{"compound": "slab model of the monoclinic ZrO₂ (1̄11) surface (P21/c, free-standing, 5 cation layers)", "system": "exchange of one O for 2 Cl on both faces, 1 per face per 44 Å² cell", "method": "r2SCAN+rVV10", "remark": "not checked against measurements", "mean bond length in cation plane 1 from each surface, averaged over both sides [Å]": 2.187, "mean bond length in cation plane 2 from each surface, averaged over both sides [Å]": 2.143, "mean bond length in cation plane 3 from each surface, averaged over both sides [Å]": 2.142}
{"compound": "slab model of the monoclinic Hf₀.₅Zr₀.₅O₂ (110) surface (P21/c, free-standing, 8 cation layers)", "system": "ordering: alternating Hf/Zr planes, surface substitution: O → 2 F, substitutions per face per cell: 1, cell area: 38 Å²", "method": "r2SCAN+rVV10", "remark": "not checked against measurements", "average bond length d_avg in cation layer 1 counted from the side where the vacuum level is higher [Å]": 2.077, "average bond length d_avg in cation layer 2 counted from the side where the vacuum level is higher [Å]": 2.133, "average bond length d_avg in cation layer 3 counted from the side where the vacuum level is higher [Å]": 2.127, "average bond length d_avg in cation layer 4 counted from the side where the vacuum level is higher [Å]": 2.133, "average bond length d_avg in cation layer 5 counted from the side where the vacuum level is higher [Å]": 2.134, "average bond length d_avg in cation layer 6 counted from the side where the vacuum level is higher [Å]": 2.127}
{"compound": "free-standing HfO₂ slab (parent phase: polar orthorhombic Pca21, orientation: (011), cation layers: 8)", "system": "slab at -1.5% equibiaxial strain, polar axis along [001], coverage of 1 OH⁻ (positive face) and 1 H⁺ (negative face) per 36 Å²", "method": "r2SCAN+rVV10", "remark": "not checked against measurements", "average bond distance in metal layer 1 counting from the positively polarised surface [Å]": 2.068, "average bond distance in metal layer 2 counting from the positively polarised surface [Å]": 2.112, "average bond distance in metal layer 3 counting from the positively polarised surface [Å]": 2.124, "average bond distance in metal layer 4 counting from the positively polarised surface [Å]": 2.121, "average bond distance in metal layer 5 counting from the positively polarised surface [Å]": 2.121, "average bond distance in metal layer 6 counting from the positively polarised surface [Å]": 2.121}